{"compound": "amorphous In-Ga-Zn oxide (In:Ga:Zn = 1:2:1)", "system": "O atom (bonded to 1 In and 2 Ga at 1.81 to 2.13 Å), defect-free, quenched sample 1", "method": "LAK on r2SCAN geometries", "remark": "such values missed their lab check; a learned potential made the glass; the sign means little, as η is near 1", "quadrupole coupling C_Q of ¹⁷O [MHz]": 4.94}